DFT results

Task: estimate the r²SCAN result for Co substituting for Mo in MoN (P3m1) (1 in 18).
Answer: substitution energy 0.57 eV

Q: What does SCAN+rVV10 give for a sheet of HfPt₂S₃Se₃ (Cm) (1 ML) (remark: doubtful)?
A: The electron affinity χ is 4.78 eV.